Computed values

Q: What does r²SCAN give for C1 N4 O3 Sc8 in R3̄m?
A: The resistivity times mean free path along worst axis is 17.8 ×10⁻¹⁶ Ω m².

Task: estimate the r²SCAN result for Hf5Co6Al in Immm.
Answer: resistivity times mean free path along worst axis 30.2 ×10⁻¹⁶ Ω m² and spin polarisation of current 97 %

Q: What does r2SCAN+rVV10 give for Cu1 Se3 Te1 Tl1 in Cmcm?
A: The resistivity times mean free path along worst axis is 75.9 ×10⁻¹⁶ Ω m².

Task: estimate the r²SCAN result for Co5 Ni2 Pt1 in Pmmn.
Answer: resistivity times mean free path along worst axis 12.4 ×10⁻¹⁶ Ω m² and spin polarisation of current 73 %